Calculated properties

Within HSE06, palladium on the antimony site in BiSbTe<sub>3</sub> (space group P2/m, no. 10) (alloy with ordered site occupancies) (remark: an unsure finite-size correction; spin-orbit coupling matters here, and is left out; less sure for a partly filled d or f shell; a charge may not be stable; this method missed its lab check) is found to have a (−3/−1) thermodynamic transition level above the valence band edge of 0.46 eV and a (−3/−1) thermodynamic transition level below the conduction band edge of 0.17 eV.
Within r2SCAN, the nitrogen–vacancy complex (N<sub>O</sub>–V<sub>O</sub>) in monoclinic HfO<sub>2</sub> (space group P2<sub>1</sub>/c, no. 14) (at O sites with 4 Hf neighbors (average 2.20 Å) and 3 Hf neighbors (average 2.08 Å), spin moment 0 μB in the +1 charge state and 1 μB in the 0 charge state) (remark: this method missed its lab check) is found to have a (0/+1) thermodynamic transition level above the valence band edge of 3.25 eV and a (0/+1) thermodynamic transition level below the conduction band edge of 1.33 eV.
Within r2SCAN, arsenic on the gallium site in β-Ga<sub>2</sub>O<sub>3</sub> (space group C2/m, no. 12) (Ga site, CN = 6 (O), d<sub>avg</sub> = 2.00 Å, M = 1 μB (q = +1), 0 μB (q = 0), metastable at q = +1) (remark: one charge is never the lowest (negative U); this method missed its lab check) is found to have a (0/+1) thermodynamic transition level above the valence band edge of 1.83 eV and a (0/+1) thermodynamic transition level below the conduction band edge of 1.19 eV.
Within r2SCAN, Al on Si's site next to O on C's site in 4H-SiC (space group P63mc) (in its lowest form at each charge) (remark: not checked against measurements) is found to have a (0/+1) thermodynamic transition level above the valence band edge of 2.10 eV, a d(E<sub>T</sub> − E<sub>V</sub>)/dp, +1/0 level of 20 meV/GPa and a d(E<sub>C</sub> − E<sub>T</sub>)/dp, +1/0 level of -18 meV/GPa.
The sulfur–hydrogen complex (S<sub>O</sub>–H<sub>i</sub>) in low quartz (SiO<sub>2</sub>) (overall spin moment 1 μB when the defect charge is 0, 0 μB when it is -1, metastable arrangement when it is -1) was studied in HISS (remark: one charge is never the lowest (negative U); this method missed its lab check), where its (−1/0) thermodynamic transition level above the valence band edge equals 5.56 eV and its (−1/0) thermodynamic transition level below the conduction band edge equals 3.42 eV.
Within HSE06, cobalt on the indium site in bixbyite In<sub>2</sub>O<sub>3</sub> (space group Ia-3, no. 206) (In site, CN = 6 (O), d<sub>avg</sub> = 2.18 Å, M = 1 μB (q = +1), 2 μB (q = 0), metastable at q = 0) (remark: a lower electronic state was found) is found to have a (0/+1) thermodynamic transition level above the valence band edge of 1.19 eV and a (0/+1) thermodynamic transition level below the conduction band edge of 1.41 eV.
Within r2SCAN, La on Zr's site next to a vacancy of O in monoclinic ZrO2 (space group P21/c) (in its lowest form at each charge) (remark: not checked against measurements) is found to have a (−1/0) thermodynamic transition level above the valence band edge of 3.82 eV, a d(E<sub>T</sub> − E<sub>V</sub>)/dp, 0/-1 level of 13 meV/GPa and a d(E<sub>C</sub> − E<sub>T</sub>)/dp, 0/-1 level of -12 meV/GPa.
Gold at an interstitial site in zinc-blende BP was studied in r²SCAN with HSE06 band edges (remark: a lower state may be missing; not converged with the cell's size; spin-orbit coupling matters here, and is left out; less sure for a partly filled d or f shell), where its (−1/0) thermodynamic transition level above the valence band edge equals 1.71 eV and its (−1/0) thermodynamic transition level below the conduction band edge equals 0.25 eV.
Selenium on the sulfur site in wurtzite CdS (space group P6<sub>3</sub>mc, no. 186) was studied in DD-RSH-CAM (remark: a charge may not be stable), where its (0/+2) thermodynamic transition level above the valence band edge equals 0.16 eV and its (0/+2) thermodynamic transition level below the conduction band edge equals 2.65 eV.
Manganese on the zirconium site in HfZrO<sub>4</sub> (space group Cmmm, no. 65) was studied in HSE06 (remark: less sure for a partly filled d or f shell; the host's gap may be too narrow; this method missed its lab check), where its (−1/0) thermodynamic transition level above the valence band edge equals 1.88 eV, its (−1/0) thermodynamic transition level below the conduction band edge equals 3.48 eV, its (−2/−1) thermodynamic transition level above the valence band edge equals 2.70 eV and its (−2/−1) thermodynamic transition level below the conduction band edge equals 2.66 eV.
Within HSE06 on r²SCAN geometries, Co interstitial in a-As<sub>2</sub>Se<sub>3</sub> (averaged over cells with only the lowest-energy site of each counted) (remark: not checked against measurements; a learned potential made the glass; the guest binds to a flaw of the glass in some cells; charge or spin leaves the guest in some cells; an electronic state is unsure; this method may prefer other sites; inside a band) is found to have a (+2/+3) thermodynamic transition level above the valence band edge of -0.17 eV.
Within HSE06, molybdenum at an interstitial site in rutile GeO<sub>2</sub> (space group P4<sub>2</sub>/mnm, no. 136) (remark: a lower state may be missing; less sure for a partly filled d or f shell; a charge may not be stable; the host's gap may be too narrow; this method missed its lab check) is found to have a (+3/+4) thermodynamic transition level above the valence band edge of 1.87 eV, a (+3/+4) thermodynamic transition level below the conduction band edge of 1.91 eV, a (+2/+3) thermodynamic transition level above the valence band edge of 1.97 eV and a (+2/+3) thermodynamic transition level below the conduction band edge of 1.81 eV.
Within r²SCAN with HSE06 band edges, tin on the barium site in rhombohedral BaTiO<sub>3</sub> (remark: the host's gap is unsure) is found to have a (0/+2) thermodynamic transition level above the valence band edge of 1.73 eV and a (0/+2) thermodynamic transition level below the conduction band edge of 2.23 eV.
Er on Be's site in wurtzite BeO (space group P63mc) was studied in HSE06 (remark: a charge may not be stable; an unsure finite-size correction; the host's gap may be too narrow; this method missed its lab check; 4f levels left out), where its (−5/−3) thermodynamic transition level above the valence band edge equals 9.52 eV and its (−5/−3) thermodynamic transition level below the conduction band edge equals 0.05 eV.
Within HSE06, Ce on Al's site in GaAl3P4 (space group P-43m) (an ordered alloy) (remark: less sure for a partly filled d or f shell; a charge may not be stable; not checked against measurements) is found to have a (0/+1) thermodynamic transition level above the valence band edge of 0.06 eV and a (0/+1) thermodynamic transition level below the conduction band edge of 2.25 eV.
Within HSE06, the zinc–vacancy complex (Zn<sub>Ga</sub>–V<sub>As</sub>) in ZB GaAs (overall spin moment 0 μB when the defect charge is 0, 1 μB when it is -1, metastable arrangement when it is 0) (remark: one charge is never the lowest (negative U)) is found to have a (−1/0) thermodynamic transition level above the valence band edge of 1.09 eV and a (−1/0) thermodynamic transition level below the conduction band edge of 0.26 eV.
Within HISS, C on Si's site next to a vacancy of N in β-Si3N4 (space group P63/m) (on the N site with 3 Si neighbours at a mean 1.74 Å, net spin 1 μB at charge 0 and 0 μB at charge -1, in a metastable form at charge 0) (remark: this method missed its lab check) is found to have a (−1/0) thermodynamic transition level above the valence band edge of 4.20 eV and a (−1/0) thermodynamic transition level below the conduction band edge of 2.43 eV.
Within HSE06, the calcium–magnesium complex (Ca<sub>Al</sub>–Mg<sub>Al</sub>) in corundum (Al<sub>2</sub>O<sub>3</sub>) (most stable geometry for each charge state) (remark: the pair may not be bound; not checked against measurements) is found to have a (−2/−1) thermodynamic transition level above the valence band edge of 1.80 eV, a d(E<sub>T</sub> − E<sub>V</sub>)/dp, -1/-2 level of 7 meV/GPa and a d(E<sub>C</sub> − E<sub>T</sub>)/dp, -1/-2 level of 44 meV/GPa.
Within HSE06, Sn on Ga's site in Ga3AlP4 (space group P-43m) (an ordered alloy) (remark: a less sure level; may be too deep; this method missed its lab check) is found to have a (0/+1) thermodynamic transition level above the valence band edge of 2.14 eV and a (0/+1) thermodynamic transition level below the conduction band edge of 0.15 eV.
Within DD-RSH-CAM, hydrogen on the antimony site in Al<sub>8</sub>SbAs<sub>7</sub> (space group F-43m, no. 216) (alloy with ordered site occupancies) (remark: a charge may not be stable) is found to have a (−2/0) thermodynamic transition level above the valence band edge of 1.71 eV and a (−2/0) thermodynamic transition level below the conduction band edge of 0.07 eV.
an extra Zn atom in amorphous ZrSiO4 (mean over cells' lowest sites) was studied in DD-PBE0 on r²SCAN geometries (remark: not checked against measurements; a learned potential made the glass), where its (0/+2) thermodynamic transition level above the valence band edge equals 4.87 eV.
Within G₀W₀@r²SCAN + r²SCAN relaxation energies, niobium on the zinc site in MgZnO<sub>2</sub> (space group Pmc2<sub>1</sub>, no. 26) (alloy with ordered site occupancies) (remark: less sure for a partly filled d or f shell; an unsure finite-size correction; the host's gap may be too narrow; not converged with the cell's size; not checked against measurements) is found to have a (+2/+3) thermodynamic transition level above the valence band edge of 2.86 eV.
Within HISS, Pt on Mg's site in MgO (space group Fm-3m) (net spin 1 μB at charge -1 and 0 μB at charge -2) (remark: this method missed its lab check) is found to have a (−2/−1) thermodynamic transition level above the valence band edge of 6.33 eV and a (−2/−1) thermodynamic transition level below the conduction band edge of 1.48 eV.
Within DD-RSH-CAM, oxygen at an interstitial site in stibnite Sb<sub>2</sub>S<sub>3</sub> (space group Pnma, no. 62) (remark: a lower state may be missing; this method missed its lab check) is found to have a (0/+4) thermodynamic transition level above the valence band edge of 0.53 eV, a (0/+4) thermodynamic transition level below the conduction band edge of 1.28 eV, a (−2/0) thermodynamic transition level above the valence band edge of 0.82 eV and a (−2/0) thermodynamic transition level below the conduction band edge of 0.99 eV.
An aluminum vacancy in rhombohedral LaAlO<sub>3</sub> (space group R-3c, no. 167) (spin magnetic moments of 3 and 2 μB in charge states +2 and +1, respectively) was studied in HISS (remark: the same atoms are lower as another defect; the spin is unsure; this method missed its lab check), where its (+1/+2) thermodynamic transition level above the valence band edge equals 1.07 eV and its (+1/+2) thermodynamic transition level below the conduction band edge equals 5.09 eV.
Within DD-RSH-CAM, silver at an interstitial site in rutile MgF<sub>2</sub> (remark: a lower state may be missing; less sure for a partly filled d or f shell; the host's gap may be too wide; the guest may have taken a host atom's site; this method missed its lab check) is found to have a (+1/+2) thermodynamic transition level above the valence band edge of 5.22 eV, a (+1/+2) thermodynamic transition level below the conduction band edge of 8.99 eV, a (−1/+1) thermodynamic transition level above the valence band edge of 11.09 eV and a (−1/+1) thermodynamic transition level below the conduction band edge of 3.13 eV.
Within DD-RSH-CAM, sodium on the aluminum site in GaAlSb<sub>2</sub> (space group P-4m2, no. 115) (alloy with ordered site occupancies) (remark: spin-orbit coupling matters here, and is left out; may be too deep) is found to have a (−1/0) thermodynamic transition level above the valence band edge of 0.23 eV, a (−1/0) thermodynamic transition level below the conduction band edge of 0.93 eV, a (−2/−1) thermodynamic transition level above the valence band edge of 0.57 eV and a (−2/−1) thermodynamic transition level below the conduction band edge of 0.60 eV.
N on O's site in anatase TiO2 (space group I41/amd) (net spin 1 μB at charge +2 and 0 μB at charge +1, in a metastable form at charge +2) was studied in DD-r²SCAN (remark: one charge is never the lowest (negative U)), where its (+1/+2) thermodynamic transition level above the valence band edge equals 2.60 eV and its (+1/+2) thermodynamic transition level below the conduction band edge equals 1.37 eV.
Within DD-RSH-CAM, phosphorus at an interstitial site in Si<sub>2</sub>CN<sub>4</sub> (space group Aea2, no. 41) (remark: a lower state may be missing; the carriers may be the host's own; a charge may not be stable; this method missed its lab check) is found to have a (−2/−1) thermodynamic transition level above the valence band edge of 5.61 eV, a (−2/−1) thermodynamic transition level below the conduction band edge of 1.85 eV, a (−3/−2) thermodynamic transition level above the valence band edge of 6.10 eV and a (−3/−2) thermodynamic transition level below the conduction band edge of 1.36 eV.
A boron vacancy in h-BN (spin magnetic moments of 1 and 2 μB in charge states 0 and -1, respectively) was studied in DD-r²SCAN (remark: may be a broken-symmetry spin state), where its (−1/0) thermodynamic transition level above the valence band edge equals 2.47 eV and its (−1/0) thermodynamic transition level below the conduction band edge equals 4.27 eV.
Within HSE06, rhodium on the boron site in c-BAs (remark: less sure for a partly filled d or f shell; a charge may not be stable) is found to have a (+1/+2) thermodynamic transition level above the valence band edge of 0.01 eV and a (+1/+2) thermodynamic transition level below the conduction band edge of 1.82 eV.
Within DD-RSH-CAM, erbium on the lithium site in ferroelectric LiNbO<sub>3</sub> (space group R3c, no. 161) (remark: 4f levels left out) is found to have a (+1/+2) thermodynamic transition level above the valence band edge of 5.12 eV and a (+1/+2) thermodynamic transition level below the conduction band edge of 1.07 eV.